We ran r²SCAN+rVV10 on AuInSe2 (P-421m) and found that its V$_{zz}$(Au) is -49.6 ×10²¹ V/m², its η of the EFG at Au is 0.33, its magnitude of the Au quadrupole coupling constant is 656 MHz and its position of the highest-frequency peak in the gold NQR spectrum is 334 MHz.

When Li$_{3}$PbMnO$_{6}$ (P1) is calculated with HSE06, the calculated minimum vertical gap between the valence and conduction bands is 1.39 eV and the calculated band gap including spin-orbit coupling is 1.37 eV.

When P42/mnm GeO2(100) on P4/nmm PbClF(001) is calculated with r²SCAN+rVV10 with HSE06 band edges (remark: this method missed its lab check), the conduction band discontinuity ΔE$_{c}$ (positive if higher in GeO$_{2}$) is -1.82 eV.

When Hf$_\text{Ge}$ in Hf$_{3}$GeO$_{8}$ (P$\bar{4}$3m) (at the allowed chemical potentials that minimize its formation energy) is calculated with r²SCAN with HSE06 band edges (remark: further charges may be stable), the defect formation energy at the valence band maximum (q = 0) is 0.77 eV.

We ran r2SCAN on the TaN/AlP(001) interface and found that its interfacial energy is 0.17 J/m².

We ran r2SCAN on the 193Ir Mössbauer spectrum of Ti3NiIr2InAl2 (Amm2) and found that its iridium quadrupole splitting Δ is 4.18 mm/s, its V$_{zz}$(Ir) is 25.8 ×10²¹ V/m² and its η of the EFG at Ir is 0.56.

We ran HSE06 on NiNaCs2Cl6 (P-3m1) and found that its max abs(m) in Ni atomic spheres is 1.28 Bohr magnetons.

We ran r²SCAN shifted to the HSE06 gap on SbP$_{2}$O$_{7}$ (P2$_{1}$) and found that its RI at 589 nm is 0.52.

When Co$_{2}$AuZn$_{3}$ (Cmmm) is calculated with r2SCAN, the V$_{zz}$(Co) is 1.68 ×10²¹ V/m², the position of the highest-frequency peak in the cobalt NQR spectrum is 3.28 MHz, the V$_{zz}$(Au) is 19.3 ×10²¹ V/m² and the η of the EFG at Au is 0.20.

When SrAuF$_{6}$ (P$\bar{1}$) is calculated with r2SCAN, the V$_{zz}$(Au) is -22.4 ×10²¹ V/m² and the η of the EFG at Au is 0.19.

We ran r²SCAN with hybrid band edges on amorphous YO$_{0.91}$N$_{0.39}$/GaN (remark: a learned potential made the glass; this method failed a lab check: barrier for electrons) and found that its electron tunneling barrier is 0.59 eV.

We ran r²SCAN+SOC on MoMnGe (I4/mmm) and found that its Mn orbital moment for magnetization along the c axis is 0.018 Bohr magnetons and its local orbital moment on Mn for spin quantisation along the a axis is 0.032 Bohr magnetons.

When Fe on β-Ga2O3(100) is calculated with r2SCAN, the interfacial energy is 1.44 J/m².

We ran r²SCAN+rVV10 with HSE06 band edges on monolayer Bi2Se3 on Td-WTe2 (remark: this method failed a lab check: a barrier's change between two contacts, against spectra) and found that its E$_{c}$ − E$_{F}$ at the interface is -0.58 eV and its E$_{F}$ − E$_{v}$ at the interface is 1.351 eV.

When hole-type charge carriers in CuSnSbSe$_{3}$ (P2$_{1}$/m) is calculated with r²SCAN+SOC (remark: The undoped crystal's own electrons and holes change the coefficient by 10 μV/K or more up to 10¹⁹ per cm³ at 600 K and up to 10²⁰ at 900 K, and the second set's often at heavier doping and lower temperature too. Those values, of which some even have their sign reversed, hang on the gap, and on giving electrons and holes the same relaxation time. r2SCAN usually makes a gap too narrow. HSE06 gives these bands a gap of 0.66 eV), the thermoelectric power at 900 K and a carrier density of 1e+18 cm⁻³ is -14 μV K⁻¹.

We ran r2SCAN on SrIr$_{4}$Ga$_{2}$Ge$_{4}$ (I$\bar{4}$2m) and found that its V$_{zz}$(Ir) is -14.9 ×10²¹ V/m² and its η of the EFG at Ir is 0.25.

We ran HSE06 on Rb$_{2}$NaNiF$_{6}$ (I4/mmm) and found that its calculated minimum vertical gap between the valence and conduction bands is 3.10 eV.

When stephanite (Ag$_{5}$SbS$_{4}$) (r2SCAN-optimized structure) is calculated with evGW0, the calculated energy band gap is 1.71 eV. Experimentally, it has a band gap of 1.6 eV (stephanite).

When Nb$_\text{Hf}$ in Y$_{4}$Hf$_{3}$O$_{12}$ (P$\bar{1}$) (Wyckoff site 2i, x = 0.49, y = 0.99, z = 0.75) is calculated with r²SCAN with HSE06 band edges, the unpaired-electron count n$_{unp}$ at a net charge of -2 is 1.

We ran r²SCAN with HSE06 band edges on Gd$_\text{Zn}$ in Mg$_{3}$ZnO$_{4}$ (P4/mmm) (at the allowed chemical potentials that minimize its formation energy) and found that its defect formation energy at the valence band maximum (q = +1) is -0.69 eV and its defect formation energy at the valence band maximum (q = 0) is 3.80 eV.

When electrons in BaMg2Sn2 (P4/nmm) is calculated with HSE06+SOC, the thermoelectric power at 900 K and a carrier density of 1e+18 cm⁻³ is -2 μV K⁻¹, the thermoelectric power at 900 K and a carrier density of 1e+19 cm⁻³ is -2 μV K⁻¹, the thermoelectric power at 900 K and a carrier density of 1e+20 cm⁻³ is -1 μV K⁻¹ and the thermoelectric power at 900 K and a carrier density of 1e+21 cm⁻³ is -1 μV K⁻¹.

When Gd$_\text{Hf}$ in m-HfO$_{2}$ is calculated with r²SCAN with HSE06 band edges (remark: 4f levels left out), the (0/1-) thermodynamic transition level above the valence band edge is 0.73 eV.

When TlPu$_{2}$S$_{6}$ (Immm) is calculated with HSE06, the calculated energy band gap is 0.27 eV.

When Ta2V3Al (R-3m) is calculated with r2SCAN, the energy above hull (E$_{hull}$) is 78 meV per atom.

When In$_{5}$S$_{5}$Br (Pmn2$_{1}$) is calculated with HSE06+SOC, the intrinsic S at T = 900 K (DOS scattering model) is -59 μV K⁻¹.

We ran r2SCAN on GeO (P212121) and found that its Ge RMS displacement per axis at 298 K is 0.104 Å and its O RMS displacement per axis at 298 K is 0.111 Å.

We ran r²SCAN+rVV10 on monolayer HfSe$_{3}$ stacked on monolayer BiOBr and found that its interfacial dipole is 0.007 eV.

We ran r²SCAN+SOC on alpha-ZrI$_{2}$ (remark: The undoped crystal's own electrons and holes change the coefficient by 10 μV/K or more up to 10¹⁸ per cm³ at 300 K, up to 10²⁰ at 600 K and up to 10²⁰ at 900 K, and the second set's often at heavier doping and lower temperature too. Those values, of which some even have their sign reversed, hang on the gap, and on giving electrons and holes the same relaxation time. r2SCAN usually makes a gap too narrow) and found that its S (undoped, 300 K) is -1 μV K⁻¹.

When CrNi$_{3}$Rh$_{2}$ (C2/m) is calculated with r2SCAN, the N(E$_{F}$) is 1.23 per eV per atom.

We ran GW (G0W0 from r²SCAN) on Mg2NbNi3Sb3 (Cc) and found that its calculated energy band gap is 0.62 eV.

We ran r2SCAN on the 197Au Mössbauer parameters of La$_{2}$YAu$_{2}$ (P4/mbm) and found that its gold quadrupole splitting Δ is 3.58 mm/s, its V$_{zz}$(Au) is 31.8 ×10²¹ V/m² and its η of the EFG at Au is 0.62.

When Ca$_{3}$Mn$_{4}$Si$_{4}$ (I$\bar{4}$3m) is calculated with r²SCAN+SOC, the magnetic anisotropy energy density is -0.32 MJ/m³ and the magnetocrystalline energy is -0.11 meV per magnetic atom.